Calculated properties

[harmonic transition-state theory on RPBE//rev-vdW-DF2] decomposition of adsorbed Mo(C2H5)Br3 to adsorbed MoBr3 and adsorbed C2H5 on the Mo(110) surface (remark: a lower path, on which other bonds change too, may exist; no saddle was found on the path; a reactant or product has no intact minimum; further bonds break past the saddle): log10 of the rate constant of the forward reaction in s⁻¹ at 200 °C = 7.8, log10 of the rate constant of the forward reaction in s⁻¹ at 300 °C = 8.9, log10 of the rate constant of the forward reaction in s⁻¹ at 400 °C = 9.6
[PBEsol ΔSCF on r²SCAN+rVV10 geometries] adsorbate-free Ru(0001), C atom (in C14H17Ru; bonded to 2 H and 2 C; one of 2 alike) of the adsorbed product of the step Ru(EtCp)2 → C14H17Ru* + H* (Ru(EtCp)2 dissociates at a C-H bond of an ethyl's CH3), surface coverage 0.99 nm⁻² (remark: its lab check passed, but had no case like this; the product may have lower forms; the hole is probably overscreened in this small cell; a charge-transfer final state, so the main line may lie higher): binding energy Eb of the carbon 1s level with respect to the Fermi energy after calibration to one experimental line = 286.13 eV
[optB88-vdW//rev-vdW-DF2] AlH2–N(CH3)3 bond cleavage in adsorbed AlH2(N(CH3)3), leaving AlH2* and N(CH3)3*, on the Al/Ir-terminated (110) surface of IrAl (remark: this method puts whole depositions too far uphill; a bond is so stretched that an adsorbate may be little more than its pieces): ΔE_rxn (species adsorbed separately) = 0.13 eV
[r²SCAN+rVV10] sphalerite-structure Ga0.75Sc0.25N:Y (2.08 at.% of cations), relaxed lattice parameters and positions (zero stress), one Ga35Sc12YN48 SQS, no configurational averaging (remark: not checked against measurements): energy above the wurtzite phase = 58.6 meV per formula unit
[r²SCAN with a full core hole] amorphous indium gallium zinc oxide with an atomic ratio of In:Ga:Zn = 5:1:3, O atom (neighbours In at 2.07 Å (which has 5 O), In at 2.12 Å (6 O), In at 2.23 Å (5 O), In at 2.28 Å (5 O); 2.43 Å from the defect) at an O vacancy (charge +2; the missing O was bonded to 3 In; nearest metals In at 2.1 Å, In at 2.4 Å, In at 2.5 Å, Ga at 3.1 Å and Zn at 3.5 Å), convolved with a 1 eV broadening function, energies calibrated on the observed peak of ZnO (remark: not checked against measurements; a learned potential made the glass): absolute height of the 1st of 4 peaks in the oxygen K-edge absorption spectrum = 0.93 Mb, oxygen K-edge photoabsorption cross section at peak 2 of 4 = 0.72 Mb, σ_abs at the 3rd of 4 O K-edge peaks = 0.72 Mb, O K-edge absorption cross section at the 4th of 4 peaks = 0.54 Mb
[LAK on r²SCAN geometries] a-InGaZnO4 model prepared by cooling at 270 K/ps, O atom (bonded to 2 In and 1 Ga; 1.81 Å from the defect) at an O vacancy (charge +2; the missing O was bonded to 1 In, 1 Ga and 1 Zn; nearest metals In at 1.9 Å, Zn at 2.0 Å, Ga at 2.5 Å, Ga at 3.1 Å and Ga at 3.3 Å) (remark: such values missed their lab check; a learned potential made the glass): oxygen-17 quadrupolar coupling C_Q = 5.26 MHz
[HISS] a-In-Ga-O (In:Ga = 1:1) containing an H_i defect, mean of the values at the individual sites (remark: a learned potential made the glass; not checked against measurements; leaves out levels buried in the valence band, so may be too shallow; some of its traps are shallow in r2SCAN, and may ionise in a larger cell): filled Kohn-Sham defect level relative to the conduction band minimum (charge -1, as a hydroxyl beside two trapped electrons) = -1.59 eV
[r²SCAN+rVV10] adsorbate-free Ir(111), C atom (bonded to 3 H and N; one of 8 alike) of intact adsorbed Ti(NMe2)4, surface coverage 0.98 nm⁻²: C-H bond length (min) = 1.09 Å, length of the longest carbon–hydrogen bond = 1.10 Å, d(C–N) = 1.47 Å, vertical distance above the highest heavy atom of the adsorbate-free surface = 2.9 Å
[RPBE//rev-vdW-DF2] HI* + F* -> HF* + I* step on the Rh(111) slab (remark: no saddle, as the path falls straight to the products; the top lies below the separated reactants or products): energy barrier of the proposed pathway from the isolated adsorbed reactants = -0.06 eV
[HSE06-D3(BJ)//r²SCAN+rVV10] 4H-SiC(0001), with one H on each top Si atom, reaction Si-H* + MoOCl4 → Si-(MoOCl4·H)*, 0.98 nm² cell (remark: not checked against measurements; on the hexagonally stacked one of this polytype's two terraces): energy change of reaction from isolated reactants to adsorbed products = -0.81 eV
[HSE06] N-vacancy defect near the interface of pseudomorphically strained Al0.25Ga0.75N on GaN(0001), 1.6 Å into the Al0.25Ga0.75N from interface 2, the N face, (000-1), of GaN against Al0.25Ga0.75N, at a site bonded to 1 Al + 3 Ga (remark: one site in one model): net spin moment of the cell at charge -1 = 0.00 Bohr magnetons, R_min(Ga-Ga) across the vacancy (charge -1) = 2.68 Å
[r²SCAN] NiSi (No. 62), MnP structure, setting with c > a > b, under uniaxial compressive stress along [010]: interatomic distance of the Ni-Ni neighbours stretched most by the load at 0% strain in compression = 2.644 Å, interatomic distance of the Ni-Ni neighbours stretched most by the load at 0.8% strain in compression = 2.653 Å, interatomic distance of the Ni-Ni neighbours stretched most by the load at 2% strain in compression = 2.666 Å, interatomic distance of the Ni-Ni neighbours stretched most by the load at 3% strain in compression = 2.679 Å, interatomic distance of the Ni-Ni neighbours stretched most by the load at 4% strain in compression = 2.692 Å, interatomic distance of the Ni-Ni neighbours stretched most by the load at 4.5% strain in compression = 2.701 Å
[r²SCAN] NbAs (I41md), free-standing 1.21 nm thick (100) film, 7 atomic layers, 300 K, current along [001] (remark: not checked against measurements; magnetic here, unlike the bulk, perhaps spuriously; functionals differ widely on its moments; very sensitive to the Fermi level): ballistic electrical conductance per unit width with a rigid -0.2 eV shift of the Fermi level = 2.06 G₀/nm, ballistic electrical conductance per unit width with a rigid -0.1 eV shift of the Fermi level = 2.93 G₀/nm, ballistic electrical conductance per unit width with a rigid +0.1 eV shift of the Fermi level = 1.32 G₀/nm, ballistic electrical conductance per unit width with a rigid +0.2 eV shift of the Fermi level = 1.60 G₀/nm
[PBEsol] a (001) superlattice of rutile TiO2 and HfO2, 3 and 1 cation planes in turn, stress-free, space group Imma, the ideal rutile cell's axes a ≤ b (remark: the same calculation in r2SCAN+rVV10 missed its lab check; undoped rutile TiO2 comes out much too soft): polar soft-mode frequency ωSM along a = 166 cm-1, b-axis soft-mode frequency = 166 cm-1, soft TO mode frequency for E ∥ c = 51 cm-1, fractional soft-mode contribution to ε_ion along a = 0.71, b-axis soft-mode contribution normalized to the b-axis ionic dielectric constant = 0.71, ratio of the soft-mode dielectric strength to the ionic permittivity along c = 0.73
[rev-vdW-DF2//r²SCAN+rVV10] dried amorphous SiO2 with strained, exposed Si sites, 1.4 free OH/nm² and adsorbed H2, molecular adsorption, coverage 0.69 nm⁻² (remark: the same calculation in r2SCAN+rVV10 missed its lab check; one small patch, and a learned potential made the glass; the surface is metastable, as it has a lower form): adsorption energy (negative if bound) = -0.08 eV
[HSE06] wurtzite ZnO (P63mc), Ni on Zn's site, charge +1, spin 3/2, about C3v symmetry, nucleus: Zn with 4 O at 1.95 to 2.04 Å, 3.22 Å from the atom with the most spin, mean of 3 alike: CQ(⁶⁷Zn) = 13.8 MHz, EFG asymmetry parameter η = 0.09, local spin population from Voronoi analysis = 0.003 electrons, local s-channel spin population (PAW-sphere projection) = -0.001 electrons, d-orbital spin population in the atom's PAW sphere = 0.003 electrons